## brownmillerite Sr₂In₂O₅ (Ima2, #46)
r2SCAN, under hydrostatic pressure results
bulk modulus from hydrostatic compression: 110 GPa